Computed values

Ni2B (I4/mcm), Hf substituting for Ni, 1 in 16 by r²SCAN -> length of lattice vector a 5.010 Å, lattice parameter c 4.298 Å, ⟨d⟩ from the doped site to its 15 NNs 2.559 Å, relative change in mean atomic volume 5.412 %
Sc2ZnSnN4 (Pm) by r²SCAN -> length of lattice vector a 5.332 Å, lattice parameter b 3.470 Å, lattice parameter c 6.027 Å
Sn5Se7 (C2/m, No. 12), Bi dopant on a Sn site (Bi_Sn) (site 3 of 3), 10% Bi by r²SCAN -> length of lattice vector a 13.42 Å, lattice parameter b 4.047 Å, lattice parameter c 12.64 Å, ⟨d⟩ from the doped site to its 3 NNs 2.814 Å, relative change in mean atomic volume -0.143 %
Cu2MoO5 (C2/m, No. 12) by r²SCAN -> length of lattice vector a 9.531 Å, lattice parameter b 6.471 Å, lattice parameter c 8.027 Å, ρ_calc 4.731 g cm⁻³, mean distance to the closest neighbouring atom 1.828 Å, β angle of the conventional unit cell 120.8 deg
FeIr2Ni8 (C2/m, No. 12) by r²SCAN -> length of lattice vector a 12.90 Å, lattice parameter b 3.574 Å, lattice parameter c 5.669 Å, ρ_calc 11.99 g cm⁻³, mean distance to the closest neighbouring atom 2.480 Å, β angle of the conventional unit cell 105.5 deg
Y2Sc2GaN5 (R-3m, No. 166), Pb dopant on a Sc site (Pb_Sc), 1 in 6 by r²SCAN -> length of lattice vector a 3.308 Å, lattice parameter c 39.90 Å, ⟨d⟩ from the doped site to its 6 NNs 2.455 Å, relative change in mean atomic volume 2.801 %
Ni3V2O8 (Cmce), Fe substituting for Ni (site 2 of 2), 1 in 6 by r²SCAN -> length of lattice vector a 5.880 Å, lattice parameter b 11.43 Å, lattice parameter c 8.221 Å, ⟨d⟩ from the doped site to its 6 NNs 2.063 Å, relative change in mean atomic volume 0.855 %
Zr2Cu2GeSiSb2 (P-4m2, No. 115) by r²SCAN -> length of lattice vector a 3.835 Å, lattice parameter c 10.09 Å
Cd4ZnSeTe4 (I-4m2, No. 119) by HSE -> length of lattice vector a 4.522 Å, lattice parameter c 32.01 Å
tetragonal AgGaS2, B dopant on a Ga site (B_Ga), 1 in 8 by r²SCAN -> length of lattice vector a 5.722 Å, lattice parameter c 10.15 Å, ⟨d⟩ from the doped site to its 4 NNs 1.958 Å, relative change in mean atomic volume -3.435 %
NdY3S6 (P2_1/m, No. 11) by GGA-PBEsol -> length of lattice vector a 10.92 Å, lattice parameter b 3.934 Å, lattice parameter c 11.20 Å, ρ_calc 4.399 g cm⁻³, mean distance to the closest neighbouring atom 2.707 Å, β angle of the conventional unit cell 108.7 deg
Nb4Mo3Cr (P4/mmm, No. 123) by r²SCAN -> length of lattice vector a 3.190 Å, lattice parameter c 12.74 Å
MgGa5AlN2P5 (P1, No. 1), close pair by r²SCAN -> length of lattice vector a 6.323 Å, lattice parameter b 7.110 Å, lattice parameter c 12.01 Å, closest separation of the Mg atom pair 3.571 Å
Mo3B2 (P4/mbm, No. 127), Y dopant on a Mo site (Y_Mo) (12-fold site), 16.7% Y by r²SCAN -> length of lattice vector a 6.180 Å, lattice parameter c 3.195 Å, ⟨d⟩ from the doped site to its 12 NNs 2.756 Å, relative change in mean atomic volume 7.416 %
ilmenite-type ZnSiO3, Cd dopant on a Zn site (Cd_Zn), 1 in 8 by r²SCAN -> length of lattice vector a 4.768 Å, lattice parameter c 13.96 Å, ⟨d⟩ from the doped site to its 3 NNs 2.120 Å, relative change in mean atomic volume 2.176 %
HfAu2Zn (Fm-3m, No. 225) by r²SCAN -> length of lattice vector a 6.538 Å, ρ_calc 15.16 g cm⁻³, mean distance to the closest neighbouring atom 2.831 Å, minimum distance between any two atoms 2.831 Å
stannite-type Cu2HgSiTe4, Ru dopant on a Hg site (Ru_Hg), 1 in 4 by r²SCAN -> length of lattice vector a 6.127 Å, lattice parameter c 11.70 Å, ⟨d⟩ from the doped site to its 4 NNs 2.565 Å, relative change in mean atomic volume -2.002 %
BaFe2B2O7 (R32, No. 155) by r²SCAN (remark: not the ground state) -> length of lattice vector a 5.147 Å, lattice parameter c 25.59 Å
HfRuGa5 (P4/mmm, No. 123), Sc dopant on a Hf site (Sc_Hf), 1 in 4 by r²SCAN -> length of lattice vector a 4.189 Å, lattice parameter c 6.665 Å, ⟨d⟩ from the doped site to its 14 NNs 2.967 Å, relative change in mean atomic volume 0.216 %
TiTaAlC (P-6m2, No. 187), N dopant on a C site (N_C), 1 in 8 by r²SCAN -> length of lattice vector a 3.048 Å, lattice parameter c 13.85 Å, ⟨d⟩ from the doped site to its 6 NNs 2.134 Å, relative change in mean atomic volume -0.539 %
LaScAl2 (Fm-3m) by r²SCAN -> length of lattice vector a 7.193 Å
Rh5GaS8 (F222, No. 22), N dopant on a S site (N_S) (next to 1 Ga and 3 Rh), 1 in 16 by r²SCAN -> length of lattice vector a 9.316 Å, lattice parameter b 10.01 Å, lattice parameter c 10.02 Å, ⟨d⟩ from the doped site to its 4 NNs 2.122 Å, relative change in mean atomic volume -2.836 %
CaPdF5 (C2/c), O substituting for F (site 1 of 3), 10% O by r²SCAN -> length of lattice vector a 8.738 Å, lattice parameter b 6.613 Å, lattice parameter c 7.366 Å
Sr2Zn5Sn3 (Cmm2, No. 35), Ba dopant on a Sr site (Ba_Sr) (next to 4 Sn and 12 Zn), 1 in 6 by r²SCAN -> length of lattice vector a 6.365 Å, lattice parameter b 6.375 Å, lattice parameter c 11.59 Å, ⟨d⟩ from the doped site to its 16 NNs 3.538 Å, relative change in mean atomic volume 1.190 %